Computed values

HSE06 gives monoclinic RbSnCl₂I (110) [P2₁/m] (9.2 Å film) a conduction band minimum below the vacuum level of 2.57 eV. r2SCAN gives a (010) thin film of silver aluminum telluride (about 9 Å thick ({110} on the underlying cubic axes), with Se for the outermost Te) a conduction band minimum below the vacuum level of 4.13 eV. PBEsol gives orthorhombic MgHgS₂ (100) [Pna2₁] (7.1 Å film) a conduction band minimum below the vacuum level of 4.30 eV. rev-vdW-DF2 predicts that an ultrathin sheet of CdCl2-type cadmium bromide (2 layers) has a conduction band minimum below the vacuum level of 4.45 eV. r2SCAN predicts that the (11-20) surface of CaSn2Te3 [P-3m1] (11.1 Å film) has a conduction band minimum below the vacuum level of 3.73 eV. r2SCAN gives rhombohedral FrLuSe₂ (112̄0) [R3̄m] (10.3 Å film) a conduction band minimum below the vacuum level of 1.96 eV. r2SCAN gives the (001) surface of IrAsTe [P21/c] (9.3 Å film) a conduction band minimum below the vacuum level of 4.59 eV. HSE06 predicts that a (010) film of Ag2Cu2TeO6 (about 9 Å thick (on the ordered crystal's own axes), with Co for the outermost Cu) has a conduction band minimum below the vacuum level of 3.63 eV. LDA predicts that orthorhombic BaSn₂O₃ (001) [Imma] (15.4 Å film) has a conduction band minimum below the vacuum level of 3.52 eV. r2SCAN predicts that the (100) surface of BeCd4Te5 [Imm2] (6.7 Å film) has a conduction band minimum below the vacuum level of 3.51 eV. HSE06 gives orthorhombic CdHg₃ZnSe₅ (100) [Imm2] (8.5 Å film) a conduction band minimum below the vacuum level of 4.36 eV. HSE06 gives a neutral vacancy on the Se sublattice (site 2 of 3) in a sheet of In₂Ga₂Se₃Te (32-atom cell) (remark: doubtful) a conduction band minimum below the vacuum level of 4.35 eV. HSE06@PBE gives tetragonal NaMgSb (001) [P4/nmm] (7.6 Å film) a conduction band minimum below the vacuum level of 1.61 eV. r2SCAN+rVV10 predicts that an ultrathin sheet of monoclinic TiMo₂S₃Se₃ [Cm] (2 layers) (remark: doubtful) has a conduction band minimum below the vacuum level of 5.68 eV. PBEsol predicts that trigonal RbTlS (112̄0) [P3m1] (8.6 Å film) has a conduction band minimum below the vacuum level of 1.81 eV. LDA gives monoclinic HgZn₃SSe₃ (010) [Cm] (4.0 Å film) a conduction band minimum below the vacuum level of 3.85 eV. HISS+SOC predicts that an ultrathin sheet of trigonal Li₂TeCl₆ [P3̄1m] (1 layer) has a conduction band minimum below the vacuum level of 4.28 eV. HISS+SOC gives rhombohedral Pb₃CdS₂Se₂ (112̄0) [R3̄m] (6.2 Å film) a conduction band minimum below the vacuum level of 4.76 eV. HSE06 predicts that an ultrathin sheet of monoclinic Mo₂STe₃ [C2/m] (4 layers) has a conduction band minimum below the vacuum level of 3.68 eV. SOGGA gives tetragonal Ra₂MgF₆ (100) [I4/mmm] (4.1 Å film) a conduction band minimum below the vacuum level of 1.73 eV. HISS predicts that tetragonal magnesium boron nitride (110) [P4/mmm] (6.5 Å film) has a conduction band minimum below the vacuum level of 2.59 eV. HSE06 gives cubic Rb₂AgNiF₆ (110) [Fm3̄m] (5.9 Å film) a conduction band minimum below the vacuum level of 4.84 eV. vdW-DF-cx gives orthorhombic Sc₃GaAlN₅ (010) [Imm2] (6.6 Å film) a conduction band minimum below the vacuum level of 3.12 eV. SCAN+rVV10 predicts that tetragonal Cd₅S₂Se₃ (100) [I4̄m2] (8.5 Å film) has a conduction band minimum below the vacuum level of 4.28 eV. r2SCAN gives tetragonal In₄GaAs₂Sb₃ (100) [I4̄m2] (4.4 Å film) a conduction band minimum below the vacuum level of 4.24 eV. PBEsol+D3(BJ) gives cubic calcium nitride fluoride (001) [Fd3̄m] (7.4 Å film) a conduction band minimum below the vacuum level of 0.55 eV. HISS gives monoclinic Mg₂V₃O₈ (100) [C2/m] (4.9 Å film) (remark: doubtful: this k-mesh is coarse for a metal) a conduction band minimum below the vacuum level of 1.80 eV. Experiment gives SnO2 (P42/mnm) an electron affinity of 4.45 eV. HSE12 predicts that the (101) surface of rutile SnO2 [P42/mnm] (8.0 Å film) has a conduction band minimum below the vacuum level of 5.89 eV. PBEsol predicts that the (11-20) surface of BaSrSeTe [R3m] (11.6 Å film) has a conduction band minimum below the vacuum level of 2.56 eV. N12-SX predicts that the (100) surface of LaZnPO [P4/nmm] (6.0 Å film) has a conduction band minimum below the vacuum level of 2.61 eV. r2SCAN+D3(BJ) predicts that monoclinic YbH₂O₂Cl (010) [P2₁/m] (7.0 Å film) (remark: 4f levels left out) has a conduction band minimum below the vacuum level of 2.24 eV. BEEF-vdW predicts that the (010) surface of Zn5SeTe4 [Cm] (6.4 Å film) has a conduction band minimum below the vacuum level of 3.73 eV.